First-principles data

compound  space group  theory  remark  formation energy referenced to the I-42m phases of Ga4PBi2Sb and Al4PBi2Sb [meV atom⁻¹]
ordered Al1.5Ga0.5P0.5Sb0.5Bi  No. 8  LAK  doubtful: it includes the strain energy of another functional's geometry  1.898
ordered AlGaP0.5Sb0.5Bi  No. 5  LAK  doubtful: it includes the strain energy of another functional's geometry  2.877